aqueous Si–N hydrolysis of the Si(NHSiH3)(NH2)2-NHSiH3 cluster model of SiN_x with water as the attacking species, 3 additional explicit water molecules, pure water, associative mechanism by ωB97M-V/SMD//B3LYP-D4 (remark: this method missed its lab check) => electronic energy of the third intermediate relative to the separated reactants (adduct) -18.7 kJ/mol
breaking of the Si-O bond of Si(NH2)3-OSiH3 by a pair of HF in water (silicon oxynitride cluster model), 3 more waters included explicitly, 1 mol dm⁻³ etchant with its components already associated, proceeds associatively by ωB97M-V/SMD//B3LYP-D4 (remark: this method missed its lab check) => electronic energy of the third intermediate relative to the separated reactants (adduct) -199.5 kJ/mol, electronic energy of the fourth transition state relative to the separated reactants (Si-O breaks) -116.4 kJ/mol, electronic energy of the product complex relative to the separated reactants -162.0 kJ/mol